First-principles data

A Ti dopant on a Bi site in rhombohedral bismuth triselenide [R-3m, #166] was studied in DD-RSH-CAM, where its nearest-neighbor Ti-Se distance (charge state +1) equals 2.54 Å, its Ti dopant offset from the lattice site at q = +1 equals 0.23 Å, its nearest-neighbor Ti-Se distance (charge state 0) equals 2.62 Å and its Ti dopant offset from the lattice site at q = 0 equals 0.24 Å.